DFT results

According to harmonic transition-state theory on optB88-vdW//rev-vdW-DF2, the reaction RuCp(CO)2* → RuCp(CO)* + CO* on Ru(10-15) (remark: the same calculation in rev-vdW-DF2 missed its lab check on barriers) has a log10 of the forward rate constant in s⁻¹ (200 °C) of 12.0, a log10 of the forward rate constant in s⁻¹ (300 °C) of 12.1, a log10 of the forward rate constant in s⁻¹ (400 °C) of 12.2 and a log10 of the backward rate constant in s⁻¹ (300 °C, per site at unit coverages) of 8.3.
According to harmonic transition-state theory on rev-vdW-DF2, CH₃CH* + O* → CH₃C* + OH* on Mo(321) (remark: this method missed its lab check on barriers) has a log10 of the forward rate constant in s⁻¹ (200 °C, per site at unit coverages) of 3.6, a log10 of the forward rate constant in s⁻¹ (300 °C, per site at unit coverages) of 5.2, a log10 of the forward rate constant in s⁻¹ (400 °C, per site at unit coverages) of 6.3 and a log10 of the backward rate constant in s⁻¹ (300 °C, per site at unit coverages) of 5.0.